According to DFT-r2SCAN, the arsenic dangling bond with two Ga back-bond neighbors near the interface between Al<sub>2</sub>O<sub>3</sub> and As-terminated GaAs(001) (0.7 Å into the GaAs from interface 1, the upper As-terminated (001) face of GaAs against Al2O3, total charge 0, reaction: among the atoms of As-H + H2O, a step that breaks As-H and O-H and forms As-As, Al-O and H-H) (remark: one path at one site in one model; a more direct path may be much lower; not checked against measurements) has a relative energy of the transition structure (zero: neutral passivated defect alone + gaseous H<sub>2</sub>O) of -0.12 eV.
At the HISS level, a threefold-coordinated Ge with two Si and one Ge neighbours and an unpaired dangling bond, near SiO<sub>2</sub> on relaxed Si<sub>0.5</sub>Ge<sub>0.5</sub>(001) (1.4 Å into the Si0.5Ge0.5 from interface 1, total charge 0, reaction: Ge-Cl + H2O → Ge-OH + HCl) (remark: one path at one site in one model; more than one step, with one saddle converged; not checked against measurements) shows a relative energy of the transition structure (zero: neutral passivated defect alone + gaseous H<sub>2</sub>O) of 1.08 eV.
At the RPBE level, Si DB with Si_2O backbonding near the interface of HfO<sub>2</sub>/SiO<sub>2</sub>/Si(001) (0.6 Å into the Si from interface 1, the upper (001) face of Si against SiO2, total charge 0, reaction: Si-H + H2O → Si-OH + H2) (remark: one path at one site in one model; r2SCAN's zero-point terms may not suit the hybrids; not checked against measurements) shows a relative energy of the transition structure (zero: neutral passivated defect alone + gaseous H<sub>2</sub>O) of 2.12 eV.